Calculated properties

- In0.4375Ga0.5625P/AlAs0.8125P0.1875 on In0.4375Ga0.5625P(001): HSE06+SOC electron barrier from the first layer into the second -0.166 eV, hole barrier from the first layer into the second 0.158 eV, calculated first layer's gap 1.994 eV, calculated second layer's gap 1.986 eV
- β-Al1.25In0.25Ga0.5O3/β-Al1.5In0.5O3 on β-Al1.5In0.5O3(−201): a dielectric-dependent hybrid+SOC electron barrier from the first layer into the second 0.268 eV, calculated first layer's gap 5.926 eV, calculated second layer's gap 6.111 eV
- AlxGa1−xAs (x = 0.5)/InxGa1−xP (x = 0.1875) interface grown on GaAs(110): HSE06+SOC electron barrier from the first layer into the second -0.138 eV, hole barrier from the first layer into the second 0.107 eV, calculated first layer's gap 1.943 eV, calculated second layer's gap 1.911 eV
- InxAl1−xAs (x = 0.6875)/AlAs1−xSbx (x = 0.375) interface grown on In0.5625Ga0.4375As(001): HSE06+SOC electron barrier from the first layer into the second 0.567 eV, hole barrier from the first layer into the second -0.057 eV, calculated first layer's gap 1.000 eV, calculated second layer's gap 1.509 eV